Simulation summary

At the B1WC level, monoclinic HfSn$_{3}$S$_{2}$Se$_{6}$ (Pm, No. 6) shows a calculated widest gap near the Fermi level of 0.427 eV and a calculated gap between filled and empty levels of 0.427 eV.

At the TASK level, a Sb$_{\mathrm{As}}^{0}$ center (site 1 of 6) in rhombohedral GaAl$_{6}$As$_{6}$Sb (R3m, No. 160) (42-atom simulation cell) shows a calculated widest gap near the Fermi level of 1.276 eV and a calculated gap between filled and empty levels of 1.276 eV.

At the HSE06 level, rhombohedral NaScPb$_{2}$O$_{6}$ (R3, No. 146) shows a calculated widest gap near the Fermi level of 2.014 eV and a calculated gap between filled and empty levels of 2.014 eV.

At the PBEsol level, rhombohedral GaAl$_{4}$As$_{2}$Sb$_{3}$ (R3m, No. 160) shows a calculated widest gap near the Fermi level of 0.217 eV and a calculated gap between filled and empty levels of 0.217 eV.